amorphous oxide with a metal composition of In:Ga:Zn = 1:1:2, Zn atom (neighbours O at 1.87, 1.90 and 1.93 Å; nearest metal Ga at 2.86 Å; 1.94 Å from the defect) at an O vacancy (charge +1; the missing O was bonded to 2 In and 2 Zn; nearest metals Zn at 1.9 Å, In at 2.0 Å, In at 2.5 Å, Zn at 3.0 Å and Ga at 3.4 Å) by LAK on r2SCAN geometries (remark: not checked against measurements; a learned potential made the glass; the isotropic part lacks core polarization; this form is never the stable one in HSE06) => isotropic ⁶⁷Zn hyperfine coupling 16.1 MHz, principal ⁶⁷Zn hyperfine value (smallest in size) 8.7 MHz, principal ⁶⁷Zn hyperfine value (middle in size) 10.5 MHz, principal ⁶⁷Zn hyperfine value (largest in size) 29.2 MHz
an O vacancy in a stack of amorphous HfO2 between Ru(0001) electrodes, 5.2 Å from the electrode's outer plane at interface 2, in the amorphous HfO2, at a site bonded to 3 Hf, 10.5×10¹³ per cm² by LAK (remark: one site in one model; includes a wider rearrangement of the stack; a lone defect's would differ; far spins add noise; not checked against measurements) => formation energy at the electrode's Fermi level (against O2 molecules) 4.84 eV, scavenging energy to move this site's O into the electrode (negative if favourable) (between the electrode's inner atoms) 5.93 eV, energy to move this site's O to the nearer interface (negative if favourable) 1.68 eV
Si-O bond breaking by liquid water in a cluster model of HSQ (SiH3-OSiH3), 3 further explicit waters, in pure water, associative path by ωB97M-V/SMD//B3LYP-D4 (remark: this method missed its lab check; the change with temperature is unreliable) => Gibbs energy barrier at 80 °C (largest rise from the reactants or any minimum reached first) 97.4 kJ/mol, log10 of the Eyring rate per bond in s⁻¹ (80 °C, in pure water) -1.5, Gibbs energy barrier at 160 °C (largest rise from the reactants or any minimum reached first) 111.3 kJ/mol, log10 of the Eyring rate per bond in s⁻¹ (160 °C, in pure water) -0.5
an adlayer of atomic F on Ir(111), 1.03 nm² cell by RPBE//rev-vdW-DF2 => mean formation energy per adsorbate (13.6 per nm², against F2(g)) -2.05 eV, mean formation energy per adsorbate (15.5 per nm², against F2(g)) -2.04 eV, mean formation energy per adsorbate (17.4 per nm², against F2(g)) -1.62 eV
bare W(110), inhibitor layer of butylamine (bound by BuNH2 → C4H10N* + ½ H2), 1.48 nm² cell by optB88-vdW//r2SCAN+rVV10 (remark: r2SCAN+rVV10 missed its lab check on layers' densities and losses; this form may be reached only by further steps) => reaction energy per added molecule (from 4 to 4.7 per nm²) -1.44 eV, reaction energy per added molecule (from 4.7 to 5.4 per nm²) -1.57 eV, reaction energy per added molecule (from 5.4 to 6.1 per nm²) -0.94 eV, reaction energy per added molecule (from 6.1 to 6.7 per nm²) 1.32 eV
first transition state in the aqueous cleavage of the Si-Si bond of SiH2(OH)-Si(SiH3)3 (a cluster model of silicon) by HF, 3 further explicit waters, etchant at 1 mol/L, associative path; at this point: Si-F forms and 2 H transfers by B3LYP-D4/C-PCM => Si-Si distance (bond to the leaving group) 2.371 Å, magnitude of the imaginary frequency 548 cm-1, Si-F distance (forming bond) 1.947 Å, angle between the forming bond and the bond to the leaving group 86 degrees
HCl adsorbed on the silicon-terminated (021) face of the C49 polymorph of TiSi2 (a axis shortest, b axis longest) by rev-vdW-DF2 => Cl-H bond length within the adsorbate 1.33 Å
gas-phase dissociation S2⁺ → S⁺ + S, parent molecule: disulfur by ωB97M-V//ωB97X-D3(BJ) (remark: not checked against measurements) => dissociation energy at 0 K 5.55 eV
amorphous In-Ga oxide (In:Ga = 2:1), In atom (neighbours O at 2.10, 2.21, 2.22, 2.22 and 2.33 Å; H at 1.88 Å; nearest metal Ga at 3.04 Å; 1.88 Å from the defect) at an O vacancy holding two H (charge 0; as two H on metals; the missing O was bonded to 3 In and 1 Ga; nearest metals Ga at 1.9 Å, In at 2.2 Å, In at 2.3 Å, In at 2.5 Å and In at 3.4 Å) by r2SCAN (remark: such values missed their lab check, which had only other elements; a learned potential made the glass) => quadrupole coupling C_Q of ¹¹⁵In -111 MHz, field-gradient asymmetry η 0.60
isolated Be⁰–Ar⁰ atom pair, lowest electronic state found, classical scattering by the repulsive part of the potential, by centre-of-mass energy by scalar-relativistic r2SCAN (remark: not checked against measurements) => momentum-transfer cross section (at 100 eV) 1.97 Å², momentum-transfer cross section (at 300 eV) 0.893 Å², momentum-transfer cross section (at 1000 eV) 0.340 Å², momentum-transfer cross section (at 3000 eV) 0.117 Å²
interstitial O2 in amorphous InGaZnO_x (In:Ga:Zn = 4:2:3), at a site beside a void where it rests at charge 0 as a triplet O2 molecule, with O bonded to Zn at 2.35 Å, and O bonded to Zn at 2.41 Å, Fermi level at the conduction band minimum, against O2 gas by HSE06 (remark: a learned potential made the glass; not checked against measurements, and a related check on crystals missed; without dispersion; one site in one model) => formation energy (charge 0) 1.52 eV, formation energy (charge -1) 1.06 eV, formation energy (charge -2) 1.30 eV
coherent, periodic multilayer of rock-salt-type MgO and CaO with layers parallel to (001), 2 and 2 cation planes in turn, stress-free, space group P4/nmm by PBEsol (remark: not checked against measurements) => lowest zone-center optical phonon (16-atom cell, no LO-TO splitting) 124 cm-1, highest zone-center optical phonon (16-atom cell, no LO-TO splitting) 596 cm-1
gaseous SnS, name: tin monosulfide by ωB97M-V//ωB97X-D3(BJ) => ground-state spin multiplicity 1
V3B2 in #127, (111) top surface, current along [10-1], single crystal with fully diffuse surfaces by r2SCAN + a Boltzmann size-effect model (remark: not checked against measurements; its bulk resistivity comes from a calculation that missed its lab check) => square-wire resistivity at 295 K (5 nm wide) 43.0 μΩ cm, square-wire resistivity at 295 K (10 nm wide) 26.8 μΩ cm, square-wire resistivity at 295 K (20 nm wide) 18.5 μΩ cm
a-InGaZnO4 model prepared by cooling at 3 K/ps, In atom (bonded to 5 O; 3.21 Å from the defect) at interstitial H (charge +1; as a hydroxyl; nearest metals Zn at 2.6 Å, Ga at 2.6 Å, Zn at 2.7 Å, In at 2.8 Å and In at 3.2 Å) by HSE06 on r2SCAN geometries (remark: such values missed their lab check, which had only other elements; a learned potential made the glass; includes a lasting rearrangement of the glass) => quadrupole coupling C_Q of ¹¹⁵In 198 MHz
*CH3OH → *CH3O + *H on CO*-precovered Rh(111), 6.0 CO* nm⁻², 1.01 nm² cell by r2SCAN+rVV10//rev-vdW-DF2 (remark: not checked against measurements; the slab's lower magnetic state isn't used) => reaction energy (each species adsorbed separately) -0.04 eV
step in which adsorbed CHCCH and adsorbed O react to give adsorbed CHCC and adsorbed OH on Mo(321) by harmonic transition-state theory on r2SCAN+rVV10//rev-vdW-DF2 (remark: the same calculation in rev-vdW-DF2 missed its lab check on barriers) => log10 of the forward rate constant in s⁻¹ (200 °C, per site at unit coverages) -1.1, log10 of the forward rate constant in s⁻¹ (300 °C, per site at unit coverages) 1.4, log10 of the forward rate constant in s⁻¹ (400 °C, per site at unit coverages) 3.1, log10 of the backward rate constant in s⁻¹ (300 °C, per site at unit coverages) 3.5
zinc blende SiGe, silicon vacancy, an ordered alloy, in its lowest form at each charge by HSE06 (remark: the spin is unsure; not checked against measurements) => transition level above the valence band top at a hydrostatic volume change of -1.5% (+1/0) 0.046 eV, transition level above the valence band top at a hydrostatic volume change of +1.5% (+1/0) 0.223 eV, transition level above the valence band top at +2% biaxial strain in the (001) plane in the most favourable orientation (+1/0) 0.006 eV, transition level above the valence band top at +1% strain under uniaxial stress along [110] in the most favourable orientation (+1/0) 0.126 eV
the reaction Ti(cyclo[CCHCHCHCHCH])(C6H6)* → Ti(C6H6)* + cyclo[CCHCHCHCHCH]* on Al-terminated Al3Ti(110) by harmonic transition-state theory on RPBE//rev-vdW-DF2 => log10 of the forward rate constant in s⁻¹ (200 °C) 12.6, log10 of the forward rate constant in s⁻¹ (300 °C) 12.6, log10 of the forward rate constant in s⁻¹ (400 °C) 12.6, log10 of the backward rate constant in s⁻¹ (300 °C, per site at unit coverages) 6.3
the aqueous equilibrium [WO2Cl(OH)2(H2O)]⁻ + Cl⁻ + H⁺ ⇌ [WO2Cl2(OH)(H2O)]⁻ + H2O by ωB97M-V/SMD//B3LYP-D4 with 12 explicit outer waters (remark: not checked against measurements, and ωB97M-V/SMD's mean absolute error on binding constants is 1.8 log units) => log10 of the equilibrium constant at 25 °C -3.8, standard Gibbs energy of reaction at 25 °C 22.0 kJ/mol
the gas-phase reaction WOF → WO + F by r2SCAN-D4//PBE0-D3(BJ) (remark: spin-orbit coupling is treated only roughly; a ground state's spin is unsure) => reaction enthalpy at 298 K 615.6 kJ/mol
HfZrO4 in #7, substitutional copper on the hafnium site, net spin 2 μB at charge -1 and 1 μB at charge -2 by r2SCAN (remark: the host also self-traps holes; such energies were too low in their lab check) => vertical emission energy if radiative (hole capture at charge -2) 0.43 eV, vertical photoionization energy (hole release from charge -1) 2.13 eV
Σ13 (320)[001] symmetric tilt grain boundary in L12 Al3Sc by r2SCAN (remark: a lower structure may exist) => shortest Al-Al distance 2.52 Å, shortest Al-Sc distance 2.75 Å, shortest Sc-Sc distance 3.30 Å
gas-phase reaction W(C2H4)(CO)5⁻ → W(C2H4)(CO)4⁻ + CO by ωB97M-V//ωB97X-D3(BJ) (remark: not checked against measurements; the ion is at best metastable) => dissociation energy at 0 K 0.23 eV